According to PBEsol, Al substituting for Mg in Mg2In9Sn (space group P4/mmm) (1 in 4) has a lattice constant a of 4.645 Å, a lattice constant c of 13.65 Å, a mean distance from the doped site to its 12 nearest neighbours of 3.227 Å and a change in volume per atom of -0.211 %.